First-principles data

Rh5TiZr6 (Immm) by r²SCAN -> m(Ti) 1.38 μB
CeS2Br2 (C2/m) by r²SCAN+rVV10 -> incompressibility 15 GPa
Ca2Rh3Sb (R-3m) by r²SCAN -> absorption cross section per unit volume of a small sphere in water from 400 to 700 nm 24 μm²/μm³, absorption cross section per unit volume of a small sphere in water from 700 to 1350 nm 4.6 μm²/μm³
CaIrF6·2H2O (P21/c) by r²SCAN -> 5d orbital population per Ir atom (occupied states) 6.4, iridium 5d band centre (filled states only, valence band top at zero) -3.24 eV, 2p orbital population per O atom (occupied states) 5.1, oxygen 2p band centre (filled states only, valence band top at zero) -4.68 eV, 1s orbital population per H atom (occupied states) 0.3, hydrogen 1s band centre (filled states only, valence band top at zero) -7.76 eV